First-principles data

## CuAsTe₃ (100) (Cmc2₁), slab thickness = 8.5 Å
HSE06 hybrid DFT results
computed electronic band gap: 0.80 eV